First-principles data

[rev-vdW-DF2] the reaction Al(N(CH3)2)3* → Al(N(CH3)2)2* + N(CH3)2* on Al/Ni-terminated NiAl(110) precovered with 21.9 Ni per nm², 1.64 nm² cell (remark: the program warned about an electronic state): breaking Al-N bond distance at the TS = 2.94 Å, TS imaginary mode frequency with a frozen slab (absolute value) = 100 cm-1, net QTAIM charge on the adsorbate in the transition state = 0.55 e, zero-point energy contribution to the forward activation barrier = -0.06 eV